Simulation summary

Compound & Space group & Theory & Calculated band gap [eV] \\
\hline
copper tin bromide (CuSnBr₃) & No. 12 & hybrid DFT (HSE06) & 2.57 \\